DFT results

At the DFT-PBEsol level, tetragonal Ti4RuCo4Ni [P4/mmm, No. 123] shows an E_f of -0.39 eV/atom.